Formula & Symmetry & Case & Method & Remark & Result \\
\hline
Σ3 [1-10] (441)_1/(225)_2 asymmetric tilt boundary in a bcc Mo bicrystal & - & - & RPBE & the same calculation in r2SCAN missed its lab check & grain boundary energy 1.677 J/m² \\
amorphous HfO2 with 6.7 OH per nm² & - & reaction O-H* + MoCl5 → O-MoCl4* + HCl at a full inhibitor layer of aniline (bound by aniline + OH* → C6H6N* + H2O; 4.2 per nm²), less one molecule per cell,, 1.19 nm² cell & r2SCAN+rVV10 & not checked against measurements; one patch of a glass that a learned potential made; other bonds change too & reaction energy (from the separated reactants to the adsorbed products) -1.29 eV; reaction energy (from the separated reactants to the separated products) -1.58 eV \\
ferroelectric t-BaTiO₃(001) (P4mm) between (001)-oriented platinum plates with no voltage across them & - & 25 cation planes thick, ending in TiO2, fcc Pt strained to fit the film, abrupt single-domain model & LDA on r2SCAN+rVV10 geometries & the same calculation in r2SCAN+rVV10 missed its lab check; carriers spilled into the film in r2SCAN+rVV10, so barriers and fields reflect a pinned band edge, not the interface; includes any change in the interface's bonding & change in the electron barrier on polarization switching (pointing away from the electrode minus toward it) 0.48 eV \\
In-Ga-Zn oxide (amorphous, 2:1:2 metal atomic ratio) & - & In atom (neighbours O at 2.00, 2.06, 2.08 and 2.12 Å; nearest metal Ga at 3.15 Å; 2.1 Å from the defect) at an O vacancy (charge +2; the missing O was bonded to 3 In and 1 Zn; nearest metals In at 2.1 Å, Zn at 2.1 Å, In at 2.3 Å, In at 2.7 Å and In at 3.3 Å) & HSE06 on r2SCAN geometries & such values missed their lab check, which had only other elements; a learned potential made the glass & quadrupole coupling C_Q of ¹¹⁵In -321 MHz; field-gradient asymmetry η 0.73 \\
(21-30)-plane 180° domain wall of wz-CdS & - & an IDB* broken by a kink at every 2.5 cells, which steps forward by shifting these kinks along, with both directions across the polar axis strained by +3% & r2SCAN & not checked against measurements & wall energy 90 mJ/m²; barrier for the whole wall to move one step 44.3 mJ/m²; change in polarization across the wall 93.6 μC/cm² \\
gallium monoarsenide (GaAs) & F-43m & (111) intrinsic stacking fault, free-electron density of 10×10²⁰ /cm³ & LDA on r2SCAN geometries & not checked against measurements & fault energy 39.7 mJ/m² \\
h-Al₂Ti & - & averaged over crystal orientations, single-crystalline, specularity p = 0, a axis shorter than b & RPBE + a Boltzmann size-effect model & not checked against measurements; its bulk resistivity comes from a calculation that missed its lab check & thin-film resistivity at 295 K (5 nm thick) 39.8 μΩ cm; thin-film resistivity at 295 K (10 nm thick) 30.3 μΩ cm; thin-film resistivity at 295 K (20 nm thick) 25.3 μΩ cm; thin-film resistivity at 295 K (50 nm thick) 22.3 μΩ cm \\
AuCu3-type LaTl₃ & - & r2SCAN-relaxed structure & LAK & - & ballistic conductance per area (across the (001) plane) 0.553 ×10¹⁵ S/m²; ballistic conductance per area (across the (110) plane) 0.561 ×10¹⁵ S/m²; ballistic conductance per area (across the (111) plane) 0.552 ×10¹⁵ S/m² \\